Simulation summary

## RhPt2B (Pmmn), neutral vacant rhodium site (VRh), 32-atom simulation cell
r²SCAN+SOC results
density of states N(E) averaged over approximately E_F ± 0.4 eV: 0.628 states/eV per atom

## W9Sn2Pt16 (C2/m), middle pair
HISS results
density of states N(E) averaged over approximately E_F ± 0.4 eV: 0.443 states/eV per atom

## Sc3Ni4P4 (C2/m)
r²SCAN results
density of states N(E) averaged over approximately E_F ± 0.4 eV: 0.351 states/eV per atom

## La2PtAuZn4 (Amm2)
HSE results
density of states N(E) averaged over approximately E_F ± 0.4 eV: 0.470 states/eV per atom

## Sc6Sb2P (P-62m), neutral Sc interstitial, 27-atom cell
WC results
density of states N(E) averaged over approximately E_F ± 0.4 eV: 0.990 states/eV per atom

## ordered Hf0.8Zr0.2Se1.2Te0.8 (P3m1)
r²SCAN+D3(BJ)-ATM results
density of states N(E) averaged over approximately E_F ± 0.4 eV: 0.171 states/eV per atom

## Co5Cu2 (P3m1), nickel-on-cobalt substitution (NiCo) (site 5 of 10), with 10% nickel
HSE results
remark: doubtful: the cells may be in different spin or electronic states, so their differences needn't come from the stated change
density of states N(E) averaged over approximately E_F ± 0.4 eV: 0.332 states/eV per atom
near-E_F spin polarization: -35.28 %
total spin magnetic moment of the cell: 17.68 μ_B
highest spin moment of any atom: 2.088 μ_B

## HfZrTaSi6 (P2)
TASK results
density of states N(E) averaged over approximately E_F ± 0.4 eV: 0.237 states/eV per atom

## ScW2Al4 (I4/mmm)
rSCAN results
density of states N(E) averaged over approximately E_F ± 0.4 eV: 0.433 states/eV per atom

## Co3Ni4Al7 (P4mm)
BLYP results
density of states N(E) averaged over approximately E_F ± 0.4 eV: 0.490 states/eV per atom

## VTi3C3N (R3m), neutral C vacancy (site 1 of 3), 32-atom cell
HSE results
density of states N(E) averaged over approximately E_F ± 0.4 eV: 0.262 states/eV per atom

## Pd4Ni2Ge2Si (Amm2), gold-on-palladium substitution (AuPd) (site 1 of 3), site fraction 1/16
r²SCAN-L results
density of states N(E) averaged over approximately E_F ± 0.4 eV: 0.254 states/eV per atom